With DFT (LDA), we obtain for neutral V_Al (site 2 of 3) in GaAlAs₂ (space group #156) (pure-element reservoirs, 36-atom supercell) (remark: doubtful: it includes the strain energy of another functional's geometry) a formation enthalpy of 4.07 eV. With AM05, we obtain for neutral Au_Sr in Sr₂AuSb (space group #123) (pure-element reservoirs, 32-atom supercell) (remark: doubtful: it includes the strain energy of another functional's geometry) a formation enthalpy of 2.81 eV. Calculations on neutral Mg_Cd (site 3 of 4) in MgCd₂SeTe₂ (space group #8) (pure-element reservoirs, 36-atom supercell) with DFT (r2SCAN) yield a formation enthalpy of -1.17 eV. Calculations on neutral V_I (site 1 of 3) in Sc₂I₃ (space group #12) (30-atom supercell, Sc-rich conditions) with r²SCAN+D3(BJ)-ATM yield a formation enthalpy of 1.00 eV. Calculations on neutral Caᵢ in Ca₄MgAg (space group #123) (pure-element reservoirs, 24-atom supercell) with DFT-PBEsol yield a formation enthalpy of 2.08 eV. Calculations on neutral Mg_Y in MgLa₂Y (space group #12) (pure-element reservoirs, 32-atom supercell) with optPBE-vdW (remark: doubtful: it includes the strain energy of another functional's geometry) yield a formation enthalpy of 0.17 eV. Calculations on neutral V_Ag (site 1 of 2) in Ag₂CuAlSe₄ (space group #82) (pure-element reservoirs, 32-atom supercell) with DFT (LDA) (remark: doubtful: it includes the strain energy of another functional's geometry) yield a formation enthalpy of 1.38 eV. Calculations on neutral Mg_Zr (next to 4 Mg, 2 Sc and 6 Zr) in MgScZr₂ (space group #25) (pure-element reservoirs, 32-atom supercell) with DFT (LDA) (remark: doubtful: it includes the strain energy of another functional's geometry) yield a formation enthalpy of 0.25 eV. With DFT-PBEsol, we obtain for neutral V_Zn (12-fold site) in ScCu₂Zn₁₀ (space group #2) (pure-element reservoirs, 26-atom supercell) a formation enthalpy of 1.16 eV. Calculations on a neutral O interstitial in Hf2MoPt (space group P4/mmm) (32-atom cell, from the pure elements) with vdW-DF2 (remark: doubtful: it includes the strain energy of another functional's geometry) yield a formation enthalpy of -1.11 eV. With DFT (r2SCAN), we obtain for neutral V_Cd (next to 4 Se) in MgCd₅S₂Se₄ (space group #146) (pure-element reservoirs, 24-atom supercell) a formation enthalpy of 4.02 eV. With r²SCAN+SOC, we obtain for neutral Ag_In in Y₃IrPtAgIn₃ (space group #143) (pure-element reservoirs, 27-atom supercell) (remark: doubtful: it includes the strain energy of another functional's geometry) a formation enthalpy of 0.81 eV. Calculations on neutral Si_Ge (site 6 of 8) in SnSiGe₂ (space group #1) (pure-element reservoirs, 32-atom supercell) with SCAN (remark: doubtful: it includes the strain energy of another functional's geometry) yield a formation enthalpy of 0.12 eV. Calculations on neutral Pt_Rh in Ca₆RhPt (space group #163) (pure-element reservoirs, 32-atom supercell) with r²SCAN+SOC (remark: doubtful: it includes the strain energy of another functional's geometry) yield a formation enthalpy of -1.22 eV. Calculations on neutral In_P (site 1 of 2) in In₂Ga₂P₃As (space group #38) (pure-element reservoirs, 32-atom supercell) with r²SCAN+D3(BJ)-ATM yield a formation enthalpy of 2.65 eV. With hybrid DFT (HSE06), we obtain for neutral Al_In (next to 4 P) in In₃AlP₃Sb (space group #6) (pure-element reservoirs, 32-atom supercell) (remark: doubtful: it includes the strain energy of another functional's geometry) a formation enthalpy of -0.30 eV.